Calculated properties

Q: What does GGA-PBEsol give for the band of the C-C stretch of CH bonded to two C and Ru (the lower in wavenumber of 2 such; one mode per cell) at the reacting site after the step N-H* + RuCp2 → N-Ru(C5H5)* + CpH on β-Si<sub>3</sub>N<sub>4</sub>(0001) with surface densities of 6.0 nm⁻² for NH<sub>2</sub> and 6.0 nm⁻² for NH (cell covering 1.5 square nanometres) (remark: the product may have lower forms)?
A: The avg. bond length (stretching bonds) is 1.437 Å.

Task: estimate the r2SCAN+rVV10 result for the band of the O-H stretch of weakly hydrogen-bonded OH bonded to two Ir (one mode per cell) at the reacting site after the step H2O → OH* + H* (H2O dissociates at a bond to H) on pristine Ir(111) (cell covering 1.0 square nanometres) (remark: the product may have lower forms).
Answer: avg. bond length (stretching bonds) 0.972 Å, Cartesian interatomic force constant along the bond 44.9 eV/Å² and hydrogen-bond length from H to H 1.97 Å

Q: What does HSE06-D3(BJ) give for the band of the O-H stretch of weakly hydrogen-bonded OH bonded to Si (the lower in wavenumber of 2 such; 4 modes per cell) on α-cristobalite SiO2(101) with 4.9 single silanols per nm² (1.6 nm² cell)?
A: The avg. bond length (stretching bonds) is 0.964 Å.

Task: estimate the rev-vdW-DF2 result for the band of the C-C stretch of CH3 bonded to C (mixed with the rock of CH3 bonded to C; bend of CH bonded to two C and Ru; the lower in wavenumber of 2 such; one mode per cell) at the reacting site after the step O-H* + Ru(EtCp)(dmpd) → O-Ru(EtCp)* + Hdmpd (dmpd = 2,4-dimethylpentadienyl) on hydroxylated m-HfO<sub>2</sub>(-111) (2.3 terminal OH and 2.3 μ-OH per nm²) (cell covering 1.3 square nanometres) (remark: the product may have lower forms).
Answer: avg. bond length (stretching bonds) 1.527 Å

Q: What does r2SCAN+rVV10 give for the band of the Al-O stretch of OH bonded to two Al (mixed with the bend of OH bonded to two Al; one mode per cell) at the reacting site after the step O-H* + (O)2HfCl2* → (O)3HfCl* + HCl (earlier: HfCl4 binds at O-H and loses Cl as HCl, then the grafted group loses Cl as HCl to another O-H) on surface-hydroxylated α-Al<sub>2</sub>O<sub>3</sub>(0001) with bridge-bonded OH at an areal density of 15.3 nm⁻² (cell covering 1.4 square nanometres) (remark: the product may have lower forms)?
A: The avg. bond length (stretching bonds) is 1.831 Å and the Cartesian interatomic force constant along the bond is 9.7 eV/Å².

Task: estimate the rev-vdW-DF2 result for the band of the antisymmetric C-H stretch of CH3 bonded to two Zn (the higher in wavenumber of 2 such; one mode per cell) at the reacting site after the step AlMe2* → AlMe* + Me* (earlier: AlMe3 monomer dissociates at its bond to Me) on adsorbate-free amorphous InGaZnO<sub>4</sub> (cell covering 1.2 square nanometres) (remark: one small patch, and a learned potential made the glass; the product may have lower forms).
Answer: avg. bond length (stretching bonds) 1.101 Å

Q: What does GGA-PBEsol give for the band of the antisymmetric C-H stretch of CH3 bonded to C (3 modes per cell) at the reacting site after the step AlMe2(OiPr) → AlMe(OiPr)* + Me* on pristine Ru(0001) (cell covering 1.0 square nanometres) (remark: the product may have lower forms)?
A: The avg. bond length (stretching bonds) is 1.103 Å.

Q: What does rev-vdW-DF2 give for the band of the O-H stretch of OH bonded to Si (one mode per cell) at the reacting site before the step O-H* + O-MoO2Cl* → (O)2MoO2* + HCl (earlier: MoO2Cl2 binds at O-H and loses Cl as HCl) on silicon (100)-(2×1) surface with one OH group and one hydrogen atom per dimer and the groups lined up on one side of the row (cell covering 1.2 square nanometres)?
A: The avg. bond length (stretching bonds) is 0.974 Å.

Task: estimate the GGA-PBEsol result for the band of the symmetric C-H stretch of CH3 bonded to C (4 modes per cell) at the reacting site after the step Hf(NEtMe)4 → Hf(NEtMe)3* + NEtMe* on unpassivated Ge(100) reconstructed into asymmetric dimers with p(2×2) periodicity (cell covering 1.3 square nanometres) (remark: another conformer than in r2SCAN+rVV10; the product may have lower forms).
Answer: avg. bond length (stretching bonds) 1.105 Å

Q: What does r2SCAN+rVV10 give for the band of the Si-H stretch of SiH bonded to three Mo (one mode per cell) at the reacting site before the step Cl* + SiH3* → SiH3Cl (earlier: SiH3Cl dissociates at its bond to Cl) on pristine Mo(110) (cell covering 1.1 square nanometres)?
A: The avg. bond length (stretching bonds) is 1.485 Å and the Cartesian interatomic force constant along the bond is 16.7 eV/Å².

Task: estimate the r2SCAN+rVV10 result for the band of the Mo-O stretch of O bonded to Mo (one mode per cell) at the reacting site after the step O-H* + MoO2Cl2 → O-MoO2Cl* + HCl on hydroxylated hexagonal La<sub>2</sub>O<sub>3</sub>(0001) surface with 10.0 OH/nm² (cell covering 1.2 square nanometres) (remark: one of several forms of this termination; the product may have lower forms).
Answer: avg. bond length (stretching bonds) 1.699 Å and Cartesian interatomic force constant along the bond 46.7 eV/Å²

Q: What does r2SCAN+rVV10 give for the band of the antisymmetric N-H stretch of hydrogen-bonded NH2 bonded to Al and Hf (one mode per cell) at the reacting site after the step N-H* + N-Hf(NH2)3* → (N)2Hf(NH2)2* + NH3 (earlier: HfCl4 binds at N-H and loses Cl as HCl, then NH3 replaces the grafted group's Cl with NH2, releasing HCl (three times)) on AlN(10-10), with one NH2 on each top Al and one H on each top N (0.9 nm² cell) (remark: the product may have lower forms)?
A: The avg. bond length (stretching bonds) is 1.025 Å, the Cartesian interatomic force constant along the bond is 36.9 eV/Å² and the HB length (H...N) is 2.20 Å.

Q: What does rev-vdW-DF2 give for the band of the symmetric Cu-O stretch of O bonded to three Cu (mixed with the antisymmetric Ru-O stretch of O bonded to three Cu and Ru; one mode per cell) at the reacting site after the step RuO4 → RuO3* + O* on pristine Cu(111) (cell covering 0.9 square nanometres) (remark: the product may have lower forms)?
A: The avg. bond length (stretching bonds) is 1.882 Å.

Task: estimate the rev-vdW-DF2 result for the band of the symmetric Rh-F stretch of F bonded to three Rh (one mode per cell) at the reacting site before the step F* + H* → HF (earlier: HF dissociates at a bond to H) on pristine Rh(111) (cell covering 1.0 square nanometres).
Answer: avg. bond length (stretching bonds) 2.243 Å